Computed values

TPSS gives trigonal Co2NiSi3 (P-3m1) a near-Fermi-level density of states (DOS, window half-width ≈ 0.2 eV) of 0.467 states/eV per atom.
PBEsol predicts that a sheet of OSn (in the unit cell of PbO) (remark: doubtful) has a directionally averaged hole effective mass (harmonic mean) of 1.815 mₑ.
HSE06@PBE predicts that Mg2HgSeTe2 (I-4m2) has a theoretical energy band gap of 1.59 eV.
PBEsol predicts that cubic LaNbO6Pb2 (Fm-3m) has a formation enthalpy of -2.13 eV per atom.
PBE predicts that Cs2CuF4 (I4/mmm) (on the lattice of Cs2AgF4) has a spin polarization P close to the Fermi level of -99.88 % and a largest local magnetic moment (spin contribution) of 0.703 μ_B.
r²SCAN gives orthorhombic CaCuO2 (Cmcm) a near-Fermi-level density of states (DOS, window half-width ≈ 0.2 eV) of 0.167 states/eV per atom.
PBEsol predicts that monoclinic Ge2O8SiZr (C2/m) has an average of the 6 shortest interatomic distances from the Zr site of 2.068 Å.
MACE-MPA-0 (machine-learned potential) gives monoclinic ordered Na0.5Li0.5AlO2 (Pc) a volume of 11.9 Å³/atom.
MACE-MPA-0 (machine-learned potential) gives α-AuTi3 a polycrystalline longitudinal sound velocity of 4.405 km s⁻¹, an isotropic aggregate VS of 1.533 km s⁻¹ and a Debye temperature from elastic constants of 202.5 K.
PBEsol gives trigonal CHfNNb (P3m1) a formation enthalpy of -0.85 eV per atom.
LDA predicts that rhombohedral CHf3N3Zr (R3m) (ε_[0001] = +1%, uniaxial) has a near-Fermi-level density of states (DOS, window half-width ≈ 0.2 eV) of 0.274 states/eV per atom, an E_strained − E_unstrained of 1.412 meV/atom and a uniaxial normal stress (compression negative) of 3.890 GPa.
PBEsol gives Nb4VN5 (I4/mmm) (+3% biaxial strain in the (100) plane, other dimensions held) a near-Fermi-level density of states (DOS, window half-width ≈ 0.2 eV) of 0.563 states/eV per atom, a spin polarization P close to the Fermi level of 18.85 %, a largest local magnetic moment (spin contribution) of 1.057 μ_B, an E_strained − E_unstrained of 37.33 meV/atom and an avg. in-plane stress (+ = tension) of 18.16 GPa.
r²SCAN gives tetragonal CoFeNi2 (P4mm) (ε_[001] = +2%, uniaxial) a near-Fermi-level density of states (DOS, window half-width ≈ 0.2 eV) of 0.702 states/eV per atom, a Fermi velocity averaged over the Fermi surface of 3.782 10⁵ m/s, a spin polarization P close to the Fermi level of -63.89 % and a largest local magnetic moment (spin contribution) of 2.912 μ_B.
PET-MAD-S 1.6 (machine-learned potential) gives monoclinic Ag7InO4 (C2/m) (remark: doubtful: it relaxed to a cell whose proportions differ from the given one's by over 8%) a volume of 18.2 Å³/atom.
LDA predicts that tetragonal GeO4Zr (I-4m2) (remark: doubtful) has a directionally averaged hole effective mass (harmonic mean) of 5.123 mₑ.
rev-vdW-DF2 gives trigonal ordered ReS0.5Se0.5Te (P3m1) (in the unit cell of W2SSeTe2) a near-Fermi-level density of states (DOS, window half-width ≈ 0.2 eV) of 0.945 states/eV per atom.
GFN1-xTB (tight binding) predicts that trigonal ordered In0.75Ga0.125Al0.125N (P3m1) (+1.5% biaxial strain parallel to (0001)) has an E_strained − E_unstrained of 3.345 meV/atom and an avg. in-plane stress (+ = tension) of 2.193 GPa.
LDA gives hexagonal ordered W0.5Mo0.5Te2 (P-6m2) (remark: without LO-TO splitting) an ω_max(Γ) of 295 cm^-1.
PBEsol predicts that tetragonal Ir2TaTi (P4/mmm) (remark: doubtful) has a Fermi velocity averaged over the Fermi surface of 4.045 10⁵ m/s.
rSCAN predicts that SnGeSi2O8 (Imm2) has an effective mass of electrons of 0.32 mₑ.
PET-MAD-S 1.6+D3(BJ) (machine-learned potential) gives NaBiF4 (R-3m) a formation enthalpy of -2.74 eV per atom.
r2SCAN+D3(BJ) gives AsI3 (R-3) (+2% uniaxial strain along [1-100], other dimensions held) (remark: doubtful) a directionally averaged hole effective mass (harmonic mean) of 1.521 mₑ.
revTPSS gives hexagonal CaGa2 (P6_3/mmc) (+2% biaxial strain parallel to (0001)) a near-Fermi-level density of states (DOS, window half-width ≈ 0.2 eV) of 0.139 states/eV per atom.
PET-OMat-S (machine-learned potential) predicts that orthorhombic Fe4Ni (Fmmm) (+2% biaxial strain parallel to (001)) has a volume of 11.7 Å³/atom.
SevenNet-0 (machine-learned potential) gives cubic BaGd (Pm-3m) (-2% biaxial strain parallel to (001)) a volume of 46.8 Å³/atom.
SevenNet-l3i5 (machine-learned potential) gives trigonal Cs4F12IrPt (P-3m1) (remark: without LO-TO splitting) an ω_max(Γ) of 540 cm^-1.
PET-MAD-S 1.6 (machine-learned potential) gives monoclinic HfN2Nb (C2) a volume of 11.3 Å³/atom.
rev-vdW-DF2 gives trigonal AlAuLu2Se5 (P3m1) (at a pressure of 0.5 GPa) a unit-cell edge length a of 3.953 Å, a c lattice constant of 15.61 Å, a crystallographic density Dx of 7.614 g/cm³, a mean distance to the closest neighbouring atom of 2.683 Å, a minimum first-shell distance around Se of 2.607 Å and a maximum first-shell bond length around selenium of 2.976 Å.
HSE03 predicts that monoclinic ordered Hg0.75Zn0.25S0.5Se0.5 (Cm) has a theoretical min. direct gap of 0.427 eV.
optB88-vdW gives MnFe2Pd3Ni6 (Pmm2) (+0.8% biaxial strain in the (001) plane) a theoretical energy band gap of 0.00 eV.
PBE predicts that orthorhombic ordered PdSi0.5Ge0.5 (Pmc2_1) (in the unit cell of Ni2SiGe) has a mean distance to the closest neighbouring atom of 2.367 Å and an average of the 10 shortest interatomic distances from the Pd site of 2.545 Å.
PET-OMAD-S+D3(BJ) (machine-learned potential) predicts that hexagonal CdNaP (P6_3mc) (remark: without LO-TO splitting) has an ω_max(Γ) of 287 cm^-1.